* amorphous oxide with a metal composition of In:Ga:Zn = 2:3:1, O atom (bonded to 1 In, 1 Ga and 2 Zn; 2.89 Å from the defect) at interstitial H (charge -1; as H on metal; nearest metals Zn at 1.6 Å, Ga at 1.9 Å, Zn at 2.3 Å, Ga at 2.8 Å and Ga at 3.0 Å): r2SCAN (remark: not checked against measurements; a learned potential made the glass; usually not the lowest form at this charge; without the cell's charged background, about 0.2 eV higher per unit of positive charge; with the core hole its sign may differ) initial-state O 1s core-level binding energy shift relative to the O average in the defect-free film 0.23 eV, O 1s BE shift (initial state only, same atom, defective minus pristine) 0.03 eV
* OH-terminated amorphous Al2O3 (7.2 OH nm⁻²), reaction AlMe3 → AlMe2* + Me* (AlMe3 = trimethylaluminium) at a full inhibitor layer of aniline (bound by aniline + OH* → C6H6N* + H2O; 4.5 per nm²), 1.11 nm² cell, gas at 10 Pa: transition-state theory on ωB97M-V//r2SCAN+rVV10 (remark: not checked against measurements; from a constrained structure, not a true saddle; in the adsorbed product the ligand only bridges to the surface; one patch of a glass that a learned potential made; the product can fall back, so it assumes a further step that takes 1 s; the slab has a lower form; with estimated vibrations) log10 of the net turnover frequency in s⁻¹ at 150 °C, neglecting competing reactions -29.6, log10 of the net turnover frequency in s⁻¹ at 250 °C, neglecting competing reactions -26.9, log10 of the net turnover frequency in s⁻¹ at 350 °C, neglecting competing reactions -25.1
* reaction Ti(N(CH3)2)Cl* → TiCl* + N(CH3)2* on Si-terminated C49-TiSi2(021) (axes a < c < b): optB88-vdW//rev-vdW-DF2 (remark: this method puts whole depositions too far uphill) reaction energy relative to isolated adsorbed species, without coadsorbate interactions -0.20 eV
* amorphous In-Zn oxide (In:Zn = 5:1), O atom (bonded to 4 In and 1 Zn; 2.93 Å from the defect) at interstitial H (charge -1; as a hydroxyl; nearest metals Zn at 2.1 Å, In at 2.5 Å, In at 2.5 Å, In at 2.6 Å and In at 3.2 Å): HSE06 on r2SCAN geometries (remark: such values missed their lab check; a learned potential made the glass; it may ionize in a larger cell; metals trap two of the electrons, and in HSE06 such forms are almost never as stable as charge +1) ¹⁷O quadrupolar coupling constant C_Q -0.87 MHz
* (2×2)-O/Ru(0001) (0.25 ML, hcp hollow), O atom (in C5CrO5; bonded to C, and to Ru of the surface; one of 2 alike) of reacted Cr(CO)6 (split into C5CrO5 (on Ru) and CO (on Ru)), coverage 0.99 per nm²: RPBE ΔSCF on r2SCAN+rVV10 geometries (remark: not checked against measurements; other products may be lower) BE(O 1s) + Φ(adsorbate-free surface) − BE(O 1s, O bonded to C in Cr(CO)6 gas) -3.39 eV
* Zr(NEtMe)4 adsorbed on TiN(111), with a full layer of NH in the places of the next N, coverage 0.68 per nm², intact: vdW-DF2 (remark: not checked against measurements; an idealized termination) ΔE_ads (negative means binding) -0.87 eV
* amorphous oxide with a metal composition of In:Ga:Zn = 1:3:6, Ga atom (bonded to 4 O; 2.45 Å from the defect) at interstitial H (charge -1; as a hydroxyl; nearest metals Zn at 2.3 Å, Zn at 2.4 Å, Ga at 2.4 Å, Zn at 2.7 Å and Zn at 2.9 Å): LAK on r2SCAN geometries (remark: such values missed their lab check; a learned potential made the glass; metals trap two of the electrons, and in HSE06 such forms are almost never as stable as charge +1; the sign means little, as η is near 1) quadrupole interaction constant C_Q of the ⁷¹Ga nucleus -12.9 MHz
* cyclic CH2CH2CH2CH2CH2CH2CHCH adsorbed on the Ir(211) surface: rev-vdW-DF2 ΔE_ZPE,ads -0.03 eV, net Bader charge of the adsorbate -0.04 e, ΔΦ upon adsorption (1 adsorbate per 1.09 nm²) -0.92 eV, maximum harmonic vibrational wavenumber of the adsorbate 2998 1/cm
* HfO2(-111) (monoclinic, hydroxylated, terminal OH 2.3/nm², bridging OH 2.3/nm²), band of the bend of OH bonded to two Hf (the 3rd highest in wavenumber of 4 such; one mode per cell) at the reacting site before the step (O)2HfCl2* + H2O → (O)2HfCl(OH)* + HCl (earlier: HfCl4 binds at O-H and loses Cl as HCl, then the grafted group loses Cl as HCl to another O-H), 1.3 nm² cell: PBEsol (remark: not checked against measurements; rough, from few k-points) sum of the two in-plane components of the infrared intensity per cell 150 km/mol
* clean RuAl(110) slab, Br atom (bonded to Ti, and to Ru of the surface; one of 4 alike) of intact adsorbed TiBr4, coverage 1.00 per nm²: r2SCAN ΔSCF on r2SCAN+rVV10 geometries (remark: its lab check passed, but had no case like this; partly dissociated, with a bond stretched by over 18%; at best metastable, as a reacted form is lower) binding energy Eb of the bromine 3d5/2 level with respect to the Fermi energy after calibration to one experimental line 68.85 eV
* oxygen vacancy in amorphous Ga–Zn–O (Ga:Zn = 2:1), 168-atom sample no. 1: HSE06 (remark: a learned potential made the glass; not checked against measurements; the RPA puts such levels lower in energy) energy separation EC − ET for the +2/0 transition between the lowest-energy sites of the two charge states 0.18 eV
* Hf0.5Zr0.5O2 (polar orthorhombic, Pca2_1) co-doped with Al on 6.25% and Si on 3.12% of cation sites, with charge-compensating vacancies on 1.56% of the O sublattice, stress-free, one quasi-random Zr15Hf14Al2SiO63 cell, single domain, axis 1 the long one and 3 along the polarization as counted from fluorite: r2SCAN+rVV10 (remark: not checked against measurements; the polar phase is strongly distorted; uncertain, as one strain is very soft) d33 piezoelectric coefficient -2.7 pm/V, d31 piezoelectric coefficient -5.0 pm/V, d32 piezoelectric coefficient -1.8 pm/V, d15 piezoelectric coefficient -12.5 pm/V, d24 piezoelectric coefficient 11.1 pm/V
* silver (Ag) [Fm-3m], Ru_Ag: r2SCAN + defect scattering theory (remark: it's magnetic in only some functionals) dilute-limit defect resistivity per at.% 5.68 μΩ cm per at.%
* bare Cu(111), Br atom (in Br3Si; bonded to Si, and to Cu of the surface; one of 2 alike) of reacted SiBr4 (split into Br3Si (on Cu) and Br (on Cu)), coverage 1.14 per nm²: RPBE ΔSCF on r2SCAN+rVV10 geometries (remark: its lab check passed, but had no case like this; other products may be lower) binding energy Eb of the bromine 3d5/2 level with respect to the Fermi energy after calibration to one experimental line 69.08 eV
* CH3CH(CH3)O ligand loss from Al(CH3CH(CH3)O)I2* to give AlI2* and CH3CH(CH3)O* on aluminum-terminated γ-TiAl(110): rev-vdW-DF2 (remark: this method missed its lab check) activation energy from the adsorbed reactant 0.78 eV, ETS relative to the gas-phase reactant -2.05 eV
* a free-standing (111) film of 5 cation layers cut from polar orthorhombic (Pca21) ZrO2, polar axis c, 1×2 cell, with 1 × (OH⁻ added on the positive face and H⁺ added on the negative face) per 92 Å² cell: r2SCAN+rVV10 (remark: not checked against measurements) mean d(M–O_2c) at the P⁺ surface 2.02 angstrom, average Bader charge of O_2c on the P+ surface -1.28 e, mean d(M–O_3c) at the P⁺ surface 2.19 angstrom, average Bader charge of O_3c on the P+ surface -1.34 e, mean d(M–O_4c) at the P⁺ surface 2.20 angstrom, average Bader charge of O_4c on the P+ surface -1.35 e
* SiMe3Cl adsorbed on Si(110), with one H on each top Si atom, coverage 0.80 per nm², intact: r2SCAN+rVV10 distortion energy of the surface on adsorption 0.00 eV, adsorbate distortion energy 0.00 eV, ΔE_int of the deformed adsorbate and slab -0.30 eV, nonlocal dispersion component of E_ads -0.23 eV
* F-adsorbed monolayer MoS2 at a coverage of 5.7 F nm⁻², 1.40 nm² cell: r2SCAN+rVV10 (remark: a rebuilt layer, which a real surface needn't reach; its electronic state is in doubt) shift of the vacuum level from the unmodified surface, relative to the potential deep in the slab 0.59 eV
* a-InGaZnO4 (cooling rate 3 K/ps), Zn atom (with a share of the trapped electrons; neighbours O at 2.01, 2.01 and 2.01 Å; nearest metal In at 2.57 Å; 4.3 Å from the defect) at interstitial H (charge -1; as a hydroxyl; nearest metals Ga at 2.4 Å, In at 2.4 Å, Zn at 2.4 Å, In at 2.7 Å and Ga at 3.4 Å): HSE06 on r2SCAN geometries (remark: such values missed their lab check; a learned potential made the glass; metals trap two of the electrons, and in HSE06 such forms are almost never as stable as charge +1; includes a lasting rearrangement of the glass) electric quadrupole interaction constant C_Q(⁶⁷Zn) 8.5 MHz, electric-field-gradient (EFG) asymmetry η 0.16
* GaN:Zn (P6_3mc, N_Zn = 6.1×10²⁰ cm⁻³, substitutional on 1.39% of the Ga sublattice), periodic array of neutral dopants, at the undoped r2SCAN lattice, no spin-orbit coupling: TASK on r2SCAN geometries (remark: not checked against measurements) fraction of spectral weight remaining in the unfolded band at the Fermi surface (FS) 61 %, relative Zn weight in the band's Fermi-surface states 6.1 %, host band weight on the substitution site before doping (at the Fermi surface) 0.3 %
* F_O defect in an MIM stack of orthorhombic Hf0.5Zr0.5O2 between W(001) electrodes, 9.0 Å from the electrode's outer plane at interface 2, in the orthorhombic Hf0.5Zr0.5O2, at a site bonded to 1 Hf + 2 Zr, 7.5×10¹³ per cm²: LAK (remark: one site in one model) defect charge state q at the Fermi level of the electrode 1 e, defect-to-electrode electron transfer (Bader charge analysis) 0.25, atoms-in-molecules (AIM) net charge on the fluorine atom -0.82 e
* a-In-Ga-O (cation ratio In:Ga = 1:2), Ga atom (bonded to 4 O; 1.74 Å from the defect) at an O vacancy (charge +2; the missing O was bonded to 1 In and 2 Ga; nearest metals Ga at 1.7 Å, Ga at 1.9 Å, In at 2.2 Å, In at 3.2 Å and Ga at 3.5 Å): LAK on r2SCAN geometries (remark: such values missed their lab check; a learned potential made the glass) quadrupole interaction constant C_Q of the ⁷¹Ga nucleus -20.5 MHz
* gas-phase dissociation NiH(acac)⁻ → NiH⁻ + acac, acac: acetylacetonato: ωB97M-V//ωB97X-D3(BJ) (remark: not checked against measurements; a ground state's spin is unsure) ΔE of dissociation at 0 K 4.35 eV
* reaction CO* → C* + O* on Al-terminated θ-CuAl2(001) precovered with 10.9 O per nm², 1.46 nm² cell: optB88-vdW//rev-vdW-DF2 (remark: the same calculation in rev-vdW-DF2 missed its lab check on clean surfaces' barriers; the layer has a lower arrangement that the search missed; the saddle has no imaginary mode on a rigid slab; the surface itself rearranges; the layer rearranges into a higher form than its reference, and a lower one may exist; may include a further rebuilding of the surface; the saddle is mainly another motion than the bond's breaking) change in apparent activation energy relative to the clean surface, both measured from the gas phase -0.06 eV
* interstitial O in amorphous In-Zn oxide (In:Zn = 1:3), at a site where it rests at charge 0 as a peroxide ion, with O bonded to Zn at 1.98 Å, In at 2.18 Å, and O bonded to Zn at 1.94 Å, Zn at 2.08 Å, In at 2.27 Å, Fermi level at the conduction band minimum, against ½O2: HSE06 (remark: a learned potential made the glass; not checked against measurements, and a related check on crystals missed; one site in one model; includes a lasting rearrangement of the glass) E_f (q = 0) 0.89 eV
* N_O in amorphous In-Ga-Zn-O (In:Ga:Zn = 3:1:1), at an O site originally bonded to Zn at 1.92 Å, In at 2.06 Å, In at 2.08 Å, Fermi level at the conduction band minimum, against ½N2 and ½O2: DD-PBE0 (remark: a learned potential made the glass; not checked against measurements, and a related check on crystals missed; a single hole may be bound too weakly; one site in one model) E_f (q = 0) 4.55 eV
* diamond (carbon), Mn_i, charge +1: PBEsol (remark: from a small supercell, whose images affect the defect strongly; rough, as a distortion around the defect is nearly unstable) k_stretch(Mn–C) for the nearest C 23.1 eV/Å², Mn–C stretching force constant for the 2nd to 4th nearest C atoms 24.0 eV/Å², bond-stretching force constant k between Mn and its 5th through 7th closest C atoms 15.0 eV/Å², bond-stretching force constant k between Mn and its 8th through 10th closest C atoms 14.1 eV/Å²
* bare W(110) slab, C atom (in C2H6Al; bonded to 3 H and Al, and to W of the surface) of the adsorbed product of the step AlMe3 → AlMe2* + Me*, coverage 0.88 per nm²: PBEsol ΔSCF on r2SCAN+rVV10 geometries (remark: not checked against measurements; the product may have lower forms) C 1s core-level shift with respect to C bound to 3 H and Al in gaseous TMA, after addition of the adsorbate-free surface work function -1.07 eV
* InMo6S8 Chevrel phase, r2SCAN structure: r2SCAN + SOC + Boltzmann transport with a constant mean free path (remark: not checked against measurements) three-axis-averaged transverse orbital Δρ/ρ(0) at Bℓ = 100 T nm (ℓ the mean free path) 1.2 %, three-axis-averaged transverse orbital Δρ/ρ(0) at Bℓ = 1000 T nm (ℓ the mean free path) 44 %, orbital Δρ/ρ (B ∥ I, three-axis average, Bℓ = 100 T nm) 0.71 %, orbital Δρ/ρ (B ∥ I, three-axis average, Bℓ = 1000 T nm) 17 %
* the aqueous cleavage of the Si-N bond of Si(OH)2F-NHSiH3 (a cluster model of silicon nitride) by water (helped by H3PO4), 3 further explicit waters, etchant at 1 mol/L, associative path: ωB97M-V/C-PCM//B3LYP-D4 (remark: this method missed its lab check; ωB97M-V's Si-N barriers are far below those from measured etch rates) Gibbs free energy barrier at 25 °C (largest rise from the reactants or any preceding minimum) 42.7 kJ mol⁻¹, common logarithm of the transition-state theory (TST) rate per bond per second in 1 molar etchant at 25 °C 5.3
* amorphous oxide with a metal composition of In:Ga:Zn = 4:2:3, O atom (of a hydroxyl; neighbours Ga at 2.11 Å (which has 6 O), In at 2.18 Å (6 O), In at 2.51 Å (6 O); H at 1.008 Å; 1.01 Å from the defect) at interstitial H (charge +1; as a hydroxyl; nearest metals Ga at 2.5 Å, In at 2.5 Å, In at 2.6 Å, Ga at 2.7 Å and In at 2.8 Å): LAK on r2SCAN geometries (remark: such values missed their lab check; a learned potential made the glass) ¹⁷O quadrupolar coupling constant C_Q -3.72 MHz, electric-field-gradient (EFG) asymmetry η 0.64
* SiO2 over Si3N4, Si atom (bonded to 3 N at 1.79 to 2.07 Å; 3.5 Å from the defect's centre; 6.2 Å into the amorphous Si3N4 from the interface) at an N vacancy (charge -3; 4.6 Å into the amorphous Si3N4 from the interface) in a stack: PBEsol ΔSCF on HSE06 geometries (remark: atoms' shifts narrowly missed their lab check; one small model of the interface; atoms move off their sites; the frozen core made Si's shifts 12% too large in test molecules) final-state relaxation component of the silicon 2p photoemission shift from the average line inside the amorphous Si3N4 before the defect is introduced -0.20 eV